Crystal, Space group, Method, Mean distance from Ge to its 3 nearest neighbours [Å]
orthorhombic Cu4Y3Si3Ge, "Imm2, no. 44", r2SCAN meta-GGA, 2.501
monoclinic Ge2Si7C3, "Cm, no. 8", r2SCAN meta-GGA, 2.172